{"formula": "HfNb3Ru2Zn2", "sg": "I4mm", "xc": "HSE06", "remark": "doubtful: the cell and its end members may not have kept one structure", "mixing enthalpy with respect to P4/mmm Hf2RuZn and P4/mmm Nb2RuZn [meV atom⁻¹]": 43.83}